DFT results

At the r2SCAN level, a near-interfacial C DB (three back bonds to Si) with added H in a stack of SiO₂ on (112̄0)-face 4H-SiC (depth 0.9 Å in 4H-SiC, interface 2) (remark: one site in one model; this method missed its lab check) shows a length of the C-H bond, charge 0 of 1.092 Å, a harmonic C-H stretching-mode wavenumber (q = 0) of 3080 cm⁻¹, a C-H stretching-mode wavenumber including anharmonicity, charge state 0 of 2963 cm⁻¹, a harmonic C–deuterium stretch wavenumber, q = 0 of 2261 cm⁻¹ and a ν_anh(C-D), charge 0 of 2198 cm⁻¹.